TaNbAgS<sub>4</sub>, sheet / TM / density of states within about 0.4 eV of the Fermi level 0.416 states/eV per atom
orthorhombic HfV<sub>2</sub>Ta<sub>6</sub>C<sub>6</sub> in Immm / r²SCAN / density of states within about 0.4 eV of the Fermi level 0.431 states/eV per atom / energy of mixing from HfTa2C2 and VTa2C2 in the Immm structure 37.58 meV/atom
tetragonal BaPtIrGe<sub>2</sub> in I-4m2, neutral Pt on the Ir site, 25 atoms/cell / HSE06 / density of states within about 0.4 eV of the Fermi level 0.364 states/eV per atom
Ta3B2 in P4/mbm, P substituting for B, 1 in 12 / r²SCAN / density of states within about 0.4 eV of the Fermi level 0.240 states/eV per atom
orthorhombic Ti<sub>5</sub>TaRu<sub>6</sub> in Immm, neutral Ta on the Ru site (next to 2 Ta and 6 Ti), 24 atoms/cell / PBEsol (remark: doubtful: the average over energy may be far from the value at the Fermi level itself, and can even change the other way) / density of states within about 0.4 eV of the Fermi level 0.374 states/eV per atom
rhombohedral La<sub>2</sub>RuZn<sub>3</sub> in R-3m, neutral vacancy on the La sublattice, 24 atoms/cell / HSE06 / density of states within about 0.4 eV of the Fermi level 0.469 states/eV per atom
HfSbS<sub>4</sub>, S-site F (next to 2 Hf and 1 Sb) in a sheet, 1-in-24 replacement / HSE06 / density of states within about 0.4 eV of the Fermi level 0.129 states/eV per atom
hexagonal MoPt<sub>3</sub>Ni<sub>3</sub> in P6<sub>3</sub>/m / HSE06 / density of states within about 0.4 eV of the Fermi level 0.534 states/eV per atom
corundum-type V2O3 in R-3c, P substituting for O, 1 in 24 / PBEsol / density of states within about 0.4 eV of the Fermi level 0.579 states/eV per atom / spin polarisation near the Fermi level 26.28 % / net spin moment of the cell 16.36 μB / largest spin moment on one atom 0.990 μB
cubic ordered Hf<sub>0.5</sub>Zr<sub>0.5</sub>Cr<sub>2</sub> in F-43m, Hf-site Ti, 1-in-4 replacement / rMS-RPBEl / density of states within about 0.4 eV of the Fermi level 0.785 states/eV per atom
Zr2InAl in I-4m2, Cd substituting for In, 11.1% Cd / HSE06 / density of states within about 0.4 eV of the Fermi level 0.447 states/eV per atom
cubic Pa<sub>3</sub>P<sub>4</sub> in I-43d, P-site Se, 1-in-16 replacement / r²SCAN / density of states within about 0.4 eV of the Fermi level 1.373 states/eV per atom